PtNiSi (P4/nmm, tetragonal); MACE-MPA-0 (machine-learned potential); bulk modulus B0: 201 GPa
ordered Si2Se0.75S0.25 (Cm, monoclinic); rev-vdW-DF2 (remark: doubtful: it relaxed to a cell whose proportions differ from the given one's by over 8%); bulk modulus B0: 39 GPa
Li2Ba2BiSb (Imma); SevenNet-0 (machine-learned potential); bulk modulus B0: 32 GPa
CdHgZn2Te2Se2 (Pm, monoclinic); Stillinger-Weber (force field); bulk modulus B0: 57 GPa
Cu2Ga2Se3Te (C2, monoclinic); GGA-PBEsol; bulk modulus B0: 67 GPa
Rh2Pt3 (I4/mmm, tetragonal); GGA-PBEsol; bulk modulus B0: 292 GPa
Ca4Ag2AuBi (R-3m); HISS; bulk modulus B0: 37 GPa
Ru2Co3Ni2 (R3m); PET-OMat-S (machine-learned potential); bulk modulus B0: 196 GPa
NbIr8 (I4/mmm); MACE-MPA-0 (machine-learned potential); bulk modulus B0: 378 GPa
TaWReS6 (Cm, monoclinic); rVV10; bulk modulus B0: 58 GPa
Ca2Pd2In3 (C2/m); GGA-PBEsol; bulk modulus B0: 67 GPa
Pt10ZnHgAl4 (Immm); PET-OMAD-S (machine-learned potential); bulk modulus B0: 208 GPa